First-principles data

DFT-PBEsol gives trigonal Ta2NbRh9 in #164 a bulk modulus K of 290 GPa.
MACE-MPA-0 (machine-learned potential) predicts that tetragonal BeCuAgSnTe4 in #82 has a bulk modulus K of 44 GPa.
PET-OMat-S (machine-learned potential) predicts that trigonal Mg2PbS3 in #164 has a bulk modulus K of 65 GPa.
DFT-PBEsol predicts that cubic PdIn2 in #225 has a bulk modulus K of 91 GPa.